DFT results

DFT-HSE06 run on Ru3IrS8 (space group R-3) (remark: doubtful: it includes the strain energy of another functional's geometry) finished: energy of mixing from IrS2 and RuS2 in the Pa-3 structure = 15.62 meV/atom